A Si-on-La substitution complexed with an Al-on-La substitution in hexagonal lanthanum sesquioxide (charge -1, C1 symmetry, local vibrational mode: the 4th highest of 7, mainly a stretch of O-Al) was studied in r2SCAN (remark: its lab check passed, but had no case like this; the structure may be metastable in r2SCAN), where its ω$_{harm}$ equals 678 cm⁻¹.
Within r2SCAN on r2SCAN+rVV10 geometries, a free-standing (111) film of 5 cation layers cut from cubic (fluorite, Fm-3m) CeO2 (with 3 × (O replaced by NH) on each face per 51 Å² cell) (remark: not checked against measurements) is found to have a surface energy σ (mean of both faces, relative to the crystal and free NH3 and H2O at 0 K) of 2.14 J m-2, an energy relative to the bulk cubic (fluorite, Fm-3m) phase and free NH3 and H2O at 0 K of 682.0 meV per cation and a reaction energy ΔE per replacement of O with NH on the pristine film, consuming NH$_3$ and releasing H$_2$O (negative if favourable) of 1.379 eV.
Within harmonic transition-state theory on r2SCAN+rVV10//rev-vdW-DF2, the reaction Ir(MeCp)(cod)* → Ir(cyclo[C(CH2)CHCHCHCH])(cod)* + H* on Ir(100) (cod: 1,5-cyclooctadiene) (remark: the same calculation in rev-vdW-DF2 missed its lab check on barriers) is found to have a decadic logarithm of the forward rate coefficient in s⁻¹ at 200 °C of 8.0, a decadic logarithm of the forward rate coefficient in s⁻¹ at 300 °C of 8.9, a decadic logarithm of the forward rate coefficient in s⁻¹ at 400 °C of 9.5 and a log10 of the reaction probability per incident gas molecule at 300 °C of 0.0.
the gas-phase dissociative electron attachment e⁻ + B(iPr)3 → B(iPr)2 + iPr⁻ was studied in B2GP-PLYP-D3(BJ)//ωB97X-D3(BJ) (remark: not checked against measurements), where its thermochemical threshold at 0 K equals 4.36 eV.
Within r2SCAN+rVV10, one Ne atom in amorphous phase of MgSiO$_3$ (remark: not checked against measurements; a learned potential made the glass; in some cells counted from a lower form of the glass) is found to have an insertion energy at the most favorable site (from the gas phase, negative when bound, median across 5 cells) of -0.05 eV and a dissolution energy at the most favorable site including zero-point energy (referenced to the free gas, negative for binding, median across 5 cells) of -0.02 eV.
Within rev-vdW-DF2, the band of the O-H stretch of weakly hydrogen-bonded OH bonded to Si (2 modes per cell) at the reacting site after the step O-H* + HfCl4 → O-HfCl3* + HCl on hydroxylated α-cristobalite SiO$_2$(101) (single silanols, 4.9 OH/nm²) (1.6 nm² cell) (remark: the product may have lower forms) is found to have an average length of the bonds undergoing the stretching vibration of 0.974 Å.
A Ga atom (bonded to 4 O; 2.48 Å from the defect) at an O vacancy holding one H (charge +1; as H on metal; the missing O was bonded to 3 Ga; nearest metals Ga at 1.8 Å, Ga at 2.0 Å, Ga at 2.5 Å, Ga at 3.4 Å and In at 3.6 Å) in amorphous multicomponent oxide with In, Ga and Zn cations in a mole ratio of 1:4:1 was studied in r2SCAN (remark: such values missed their lab check; a learned potential made the glass), where its C_Q(⁷¹Ga) equals 22.8 MHz and its quadrupole asymmetry parameter η equals 0.42.
Within DD-PBE0 on HSE06 geometries, a Mg vacancy complexed with a N-on-O substitution in MgO (magnesium monoxide) (charge 0, spin 1/2, about Cs symmetry, nucleus: Mg with 5 O at 1.96 to 2.14 Å and 1 N at 2.10 Å, 2.1 Å from the atom with the most spin) (remark: this charge is never the stable one; the isotropic part lacks core polarization) is found to have a ²⁵Mg isotropic hyperfine coupling constant of 5.77 MHz and an anisotropic ²⁵Mg hyperfine coupling constant b (A∥ = a + 2b) of -1.32 MHz.
Within DD-PBE0 on HSE06 geometries, a Zn-on-Ga substitution complexed with a Cd-on-Ga substitution in GaP (gallium monophosphide) (charge -1, spin 1/2, about Cs symmetry, nucleus: Zn with 4 P at 2.34 to 2.39 Å, part of the defect, 2.36 Å from the atom with the most spin) (remark: the isotropic part lacks core polarization) is found to have a ⁶⁷Zn isotropic hyperfine interaction A$_{iso}$ of -12.0 MHz and a b(⁶⁷Zn) (hyperfine convention A∥ = a + 2b) of 2.80 MHz.
The reaction GeH3SiH3(g) → GeH3* + SiH3* (dissociative adsorption) at two bonded surface atoms (bare Ge and bare Ge) on otherwise H-terminated Ge(110) (1.36 nm² cell) was studied in HSE06-D3(BJ)//r2SCAN+rVV10 with a ωB97M-V cluster correction (remark: not checked against measurements; other bonds change too; the product isn't quite the equation's), where its overall reaction energy, from the separated reactants to the product equals -0.69 eV.
Within r2SCAN + a Boltzmann size-effect model, D1a WNi$_4$ ((111) top surface, current in that plane and perpendicular to [10-1], single crystal with fully diffuse surfaces) (remark: not checked against measurements; its bulk resistivity comes from a calculation that missed its lab check) is found to have a film resistivity ρ at t = 5 nm, T = 295 K of 46.8 μΩ·cm, a film resistivity ρ at t = 10 nm, T = 295 K of 38.3 μΩ·cm and a film resistivity ρ at t = 20 nm, T = 295 K of 34.1 μΩ·cm.
Within r2SCAN ΔSCF on r2SCAN+rVV10 geometries, a Cl atom (in Cl4Mo; bonded to Mo, and to Au of the surface; one of 2 alike) of the adsorbed product of the step MoCl5 → MoCl4* + Cl* on uncovered (111) face of gold (coverage 0.86 per nm²) (remark: its lab check passed, but had no case like this; the real surface's full reconstruction is left out; the product may have lower forms) is found to have a BE(Cl 2p3/2) relative to the Fermi edge with single-line experimental calibration of 197.56 eV.
Within r2SCAN+rVV10, the etch step *RuO3 + *F → RuO3F(g) (the Ru is an adatom, and takes F from the terrace) on Ru(10-10) with 1.1 F per nm² on its terrace (0.92 nm² cell) (remark: not checked against measurements; its electronic state is in doubt; r2SCAN+rVV10's magnetism here may be an artefact; the initial surface has a lower form; the open-shell product is less sure) is found to have an E$_{rxn}$ to the isolated products of 7.58 eV.
W(C$_2$H$_4$)Cl$_5$/W(110) was studied in rev-vdW-DF2 (remark: some starts fell apart, so it may be short-lived), where its net Bader charge of the adsorbate equals -1.24 e, its adsorption-induced work function shift Δφ for a surface area of 1.14 nm² per adsorbate equals 0.02 eV and its largest harmonic frequency of the adsorbed species equals 3080 cm⁻¹.
Within r2SCAN, a near-interface Si vacancy bearing 3 H atoms in the Si$_3$N$_4$/Si(001) stack (1.2 Å into the Si from interface 1) (remark: one site in one model; this method missed its lab check) is found to have a r(N-H) at charge 0 of 1.014 Å, a harmonic N–H stretching wavenumber in charge state 0 of 3503 cm⁻¹, an anharmonic N–H stretching frequency, charge state 0 of 3342 cm⁻¹, a harmonic ν(N-D) at q = 0 of 2559 cm⁻¹ and a N-D local vibrational mode (LVM) frequency with anharmonic correction, charge state 0 of 2474 cm⁻¹.
Within HSE06 ΔSCF on r2SCAN+rVV10 geometries, a C atom (in C6H18N3Zr; bonded to 3 H and C; one of 2 alike) of the adsorbed product of the step N-Zr(NEtMe)3* + NH3 → N-Zr(NH2)(NEtMe)2* + HNEtMe (earlier: Zr(NEtMe)4 binds at N-H and loses NEtMe as HNEtMe) on (0001) surface of β-Si$_3$N$_4$ with NH$_2$ and NH coverages of 6.0 and 6.0 nm⁻² (coverage 0.67 per nm²) (remark: not checked against measurements; the product may have lower forms) is found to have a C 1s chemical shift with respect to C bonded to 3 H and C in TEMAZ vapor of -1.45 eV.
Within LAK on r2SCAN geometries, an O atom (bonded to 2 In and 2 Zn; 3.90 Å from the defect) at an O vacancy (charge 0; the missing O was bonded to 3 In and 1 Zn; nearest metals In at 1.8 Å, In at 2.0 Å, Zn at 2.5 Å, In at 2.7 Å and In at 3.5 Å) in amorphous In-Zn oxide (In:Zn = 1:3) (remark: such values missed their lab check; a learned potential made the glass; it may ionize in a larger cell; the sign means little, as η is near 1) is found to have a ¹⁷O quadrupolar coupling constant C_Q of -2.58 MHz.
A N-on-O substitution complexed with a N-on-O substitution in HfZrO$_4$ (hafnium zirconate) (Pc, #7) (polar orthorhombic phase, Hf and Zr in alternate (001) planes, charge +3, spin 1/2, on the O site with 2 Hf and 1 Zr at a mean 2.11 Å and the O site with 2 Hf and 2 Zr at a mean 2.19 Å, about C1 symmetry, nucleus: O with 2 Zr at 1.97 to 2.15 Å and 1 Hf at 2.09 Å, 3.07 Å from the atom with the most spin) was studied in r2SCAN on HSE06 geometries (remark: the sign means little, as η is near 1), where its ¹⁷O quadrupolar coupling constant C$_Q$ equals 0.96 MHz.
the reaction Ti(N(CH3)2)2Cl2* → Ti(N(CH3)2)Cl2* + N(CH3)2* on Si-terminated C54-TiSi2(111) precovered with 5.1 I per nm² (1.36 nm² cell) was studied in RPBE//rev-vdW-DF2 (remark: the surface itself rearranges; only an estimate, as no saddle converged; it binds differently on the clean surface), where its coverage-induced shift of the transition-state energy from its clean-surface value, both relative to the gas phase equals 1.98 eV.
Within r2SCAN, the (10$\bar{1}$0)-plane 180° domain wall of wz-AgI (the zigzag inversion boundary IDB*, at -3% biaxial strain across the polar axis) (remark: not checked against measurements; the functionals may have ended in unlike forms of the wall; a lower form on the path isn't counted) is found to have a domain wall energy of -19.1 mJ/m².
oxygen vacancy with incorporated sulfur near the interface between amorphous HfO$_2$ and the amorphous In$_2$O$_3$ beneath it (2.4 Å into the amorphous In2O3 from interface 1) was studied in HISS (remark: one site in one model; a metastable level in HSE06; the passivant doesn't stay bonded at the defect; includes a wider rearrangement of the stack; the same calculation in HSE06 missed its lab check), where its Fermi level above the amorphous In$_2$O$_3$ VBM at which charge states +5 and +4 have equal formation energy equals 1.78 eV.
Within r2SCAN+rVV10, the band of the Si-H stretch of SiH bonded to three Si (one mode per cell) at the reacting site after the step H2O(g) → OH* + H* (at the two atoms of one dimer (bare Si and bare Si)) on clean Si(001)-2×1 (2.4 nm² cell) (remark: not checked against measurements; the product may have lower forms) is found to have an IR intensity per cell with the field normal to the surface of 16 km/mol.
Within r2SCAN-D4/SMD//B3LYP-D4, the aqueous reaction HOCl + GeH4 → HCl + GeH3(OH) (undissociated molecules at 1 mol/L in pure water, no explicit solvent) (remark: checked against only a few measurements) is found to have a ΔG$_{rxn}$ at 25 °C of -269.4 kJ/mol.
Within rev-vdW-DF2 with spin-orbit coupling, a bilayer of ZrSSe (S-Zr-Se from the bottom) in AbC AbC stacking (sites lettered from the bottom, anions in capitals) (remark: not checked against measurements) is found to have a vacuum-aligned VBM at Γ (upper-side vacuum) of -5.879 eV, a contribution of layer 1 from the bottom to the valence band maximum of 36 %, a contribution of layer 2 from the bottom to the valence band maximum of 64 %, a CBM energy at the M point referenced to the top-surface vacuum level of -5.427 eV, a layer 1 character of the conduction-band minimum (bottom layer = 1) of 58 % and a layer 2 character of the conduction-band minimum (bottom layer = 1) of 42 %.
Within r2SCAN+rVV10//rev-vdW-DF2, the reaction Rh(EtCp)(chd)* → Rh(cyclo[C(CHCH3)CHCHCHCH])(chd)* + H* on Rh(111) precovered with 5.7 NH per nm² (1.57 nm² cell, chd: 1,3-cyclohexadiene) (remark: the same calculation in rev-vdW-DF2 missed its lab check on clean surfaces' barriers; the barrier may be too high, as the path starts above the reactants' lowest state; any barrier to entering the layer is left out; the slab's lower magnetic state isn't used) is found to have an apparent activation barrier, referenced to the gas-phase reactant of -0.21 eV.
Within DD-r2SCAN, a Sn-on-Hf substitution complexed with a Nb-on-Hf substitution in monoclinic hafnium(IV) oxide (P2$_1$/c, #14) (in its lowest form at each charge) (remark: not checked against measurements) is found to have a relaxation volume ΔV$_{rel}$ of the +1 charge state, Fermi energy at the valence band edge of -3.6 Å3, a defect relaxation volume in charge state +1 at E$_F$ = E$_{CBM}$ of -2.3 Å3, a ∂E^f/∂ε$_{biax}$, (001) plane, tensile ε > 0, q = +1, E$_F$ = VBM of 151 meV/% and a formation energy strain slope, uniaxial tension ∥ [100], q = +1, E$_F$ − E$_{VBM}$ = 0 of 67 meV/%.
the aqueous cleavage of the Si-C bond of the corner unit SiH-CH$_2$ of the Si$_4$(CH$_2$)$_6$ cage, H-terminated at its other corners (cluster model of SiC), by OH⁻ (3 further explicit waters, etchant at 1 mol/L, direct path with no adduct) was studied in LC-ωPBE-D3(BJ)/SMD//B3LYP-D4 (remark: this method missed its lab check), where its ΔG‡ at 25 °C (maximum rise in G from the reactants or any prior minimum) equals 147.7 kJ/mol and its common logarithm of the transition-state theory (TST) rate per bond per second in 1 molar etchant at 25 °C equals -13.1.
Within RPBE on rescaled r2SCAN geometries, an isolated 1.88 nm thick (101) slab of tetragonal Os$_2$Al$_3$ (I4/mmm, #139) (31 atomic layers, both faces Al-terminated and cut 0.59 Å above the next Al layer, 300 K, current along [1-1-1]) (remark: not checked against measurements; functionals differ widely on its moments) is found to have a width-normalised Sharvin conductance G$_{Sh}$/W of 5.97 G₀/nm, a ballistic conductance per unit area of 0.243 ×10¹⁵ S/m², a Sharvin conductance per unit area relative to the bulk value of 0.812, a (σ/τ)/(σ/τ)_bulk at equal constant τ of 0.543 and a majority-spin fraction of the ballistic conductance of 48 %.
a Ga dangling bond with As, As, O back bonds plus an extra Cl, near the interface of Al$_2$O$_3$ and cation-terminated In$_{0.5}$Ga$_{0.5}$As(001) (0.3 Å into the In0.5Ga0.5As from interface 2, the lower cation-terminated (001) face of In0.5Ga0.5As against Al2O3) was studied in HSE06 (remark: one site in one model; shallow levels aren't counted; a lower structure may be missing; the passivant also bonds to other atoms), where its defect charge q stable over the whole In$_{0.5}$Ga$_{0.5}$As bandgap equals 0.00 e.
Within RPBE//rev-vdW-DF2, the surface step Si(CH3)(CHCH2)* → SiCH3* + CH2CH* on aluminum/copper-terminated θ-CuAl2(101) (remark: the surface itself rearranges) is found to have an activation energy (E$_a$) relative to the adsorbed reactant state of 0.57 eV.
layered hexagonal (held flat) AlN with Ca on 16.7% of the cation sites and Zr on 16.7% of the cation sites (clamped to the wurtzite phase's (0001) plane at 0% biaxial strain, one quasi-random Al32Ca8Zr8N48 cell) was studied in HSE06 on r2SCAN+rVV10 geometries (remark: not checked against measurements), where its relative energy (wurtzite film = 0) equals 305.8 meV per formula unit.
The reaction CH2* → CH* + H* (decomposition of an adsorbed fragment; the group's H moves to a surface Ge atom that is bonded to its site) bridging neighbouring atoms of two dimers in one row (Si and Si) on otherwise clean Si0.5Ge0.5(001)-2×1, strained to the lattice of Si (−2.0%) (2.36 nm² cell) was studied in transition-state theory on HSE06-D3(BJ)//r2SCAN+rVV10 (remark: r2SCAN+rVV10 missed its lab check on barriers; a state with two lone dangling bonds may have a lower, spin-polarized form; one random arrangement of the alloy; other bonds change too; the path was followed in a higher electronic state), where its log10 of the rate coefficient for crossing the barrier, in s⁻¹, at 400 °C equals -4.2, its log10 of the rate coefficient for crossing the barrier, in s⁻¹, at 600 °C equals -0.1, its log10 of the rate coefficient for crossing the barrier, in s⁻¹, at 800 °C equals 2.4 and its log10 of the rate coefficient for crossing the barrier, in s⁻¹, at 1000 °C equals 4.2.